Calculated properties

missing O atom near the interface of SiO2 with 4H-SiC(11-20), 1.7 Å into the amorphous SiO2 from interface 2, at a site bonded to 2 Si; HSE (remark: one site in one model; the defect moves or rebonds away from this site; this method missed its lab check); thermodynamic transition level ε(+2/0) relative to the 4H-SiC valence band maximum 1.09 eV; E_C − ε(+2/0) of 4H-SiC 2.04 eV; Fermi level above the amorphous SiO2 VBM at which charge states +2 and 0 have equal formation energy 3.24 eV; trap level (+2/0) below E_C of a-SiO2 4.24 eV